crystal  space group  case  method  result  measured
Hf3Ti2C5 (010)  Immm, orthorhombic  film thickness 4.5 Å  DFT (r2SCAN)  average nearest-neighbor distance 2.145 Å; film thickness measured between the outermost atomic centers 2.384 Å; smallest interatomic separation 2.059 Å  -
Mg2CoWO6  R3, rhombohedral  point defect v_W[0], 40-site supercell  DFT (r2SCAN)  total spin magnetic moment of the cell 12 μB; maximum atom-resolved spin moment 2.594 μB  -
Zr2TaNb2Fe  C2/m, monoclinic  -  MACE-MPA-0 (machine-learned potential)  heat of formation -0.02 eV atom⁻¹  -
Hf2PdCu  P4/mmm  Mo substituting for Hf, 1 in 16  r²SCAN+rVV10+SOC  density of states within about 0.4 eV of the Fermi energy 0.756 states/eV per atom  -
LaPdAuAg  R3m, rhombohedral  point defect v_Pd[0], 32-site supercell  DFT (r2SCAN)  density of states within about 0.4 eV of the Fermi energy 0.400 states/eV per atom  -
beta-TeI  -  free-standing 2D crystal, 2-layer slab  rev-vdW-DF2  calculated band gap 0.88 eV  bulk TeI (β, C2/m): band gap 0.78 eV (single crystal, thermal gap from conductivity, electrical conductivity vs temperature)
MoPt (101)  P4/mmm, tetragonal  film thickness 6.8 Å  hybrid DFT (HSE06)  density of states within about 0.2 eV of the Fermi energy 0.803 states/eV per atom  -
NbNiSi (100)  P4/nmm, tetragonal  film thickness 3.5 Å  MACE-MPA-0 (machine-learned potential)  surface energy σ 2.37 J/m^2  -